DFT results

When Co2GeNi2Si3 (No. 6) (+2.4% biaxial strain in the (001) plane) is calculated with DFT-PBE, the DOS near EF (about ±0.2 eV) is 0.391 states/eV per atom, the strain-induced change in total energy is 11.97 meV per atom and the half-trace of the in-plane stress tensor (compression negative) is 6.335 GPa.
When Ag2NiSn (No. 6) is calculated with DFT (r2SCAN), the DOS near EF (about ±0.2 eV) is 0.406 states/eV per atom.
When Nb7Zr (No. 10) (-2.25% biaxial strain in the (100) plane, other dimensions held) is calculated with DFT-PBEsol, the DOS near EF (about ±0.2 eV) is 1.477 states/eV per atom and the half-trace of the in-plane stress tensor (compression negative) is -8.689 GPa.
We ran AM05 on NaCl-type silver(I) fluoride (-0.5% biaxial strain in the (110) plane) (remark: doubtful) and found that its DOS near EF (about ±0.2 eV) is 0.191 states/eV per atom.
When NTiW (No. 8) is calculated with AM05, the DOS near EF (about ±0.2 eV) is 0.367 states/eV per atom.
We ran DFT (LDA) on iron(II) oxide (FeO) (No. 225) (+2% biaxial strain in the (001) plane) (remark: doubtful) and found that its DOS near EF (about ±0.2 eV) is 0.942 states/eV per atom and its spin polarization ratio near the Fermi energy is -49.99 %.
We ran AM05 on Au2Th (No. 191) and found that its DOS near EF (about ±0.2 eV) is 0.593 states/eV per atom and its average Fermi velocity is 5.008 10⁵ m/s.
When bismuth-V is calculated with DFT (LDA), the DOS near EF (about ±0.2 eV) is 0.669 states/eV per atom and the average Fermi velocity is 13.26 10⁵ m/s.
We ran DFT (LDA) on N3Sc2V (No. 164) (+3.6% uniaxial strain along [11-20], other dimensions held) and found that its DOS near EF (about ±0.2 eV) is 0.297 states/eV per atom and its σ (uniaxial, tension positive) is 16.54 GPa.
We ran DFT (LDA) on MoTaW (No. 38) and found that its DOS near EF (about ±0.2 eV) is 0.475 states/eV per atom.
When β-diplatinum silicide (+1.2% uniaxial strain along [0001]) is calculated with r2SCAN+rVV10, the DOS near EF (about ±0.2 eV) is 0.197 states/eV per atom, the strain-induced change in total energy is 0.721 meV per atom and the σ (uniaxial, tension positive) is 1.410 GPa.
We ran DFT (LDA) on Co3Fe (No. 25) (-3% biaxial strain in the (010) plane) and found that its DOS near EF (about ±0.2 eV) is 1.085 states/eV per atom, its average Fermi velocity is 2.371 10⁵ m/s, its spin polarization ratio near the Fermi energy is -70.38 % and its maximum site-projected spin moment is 2.551 μ_B.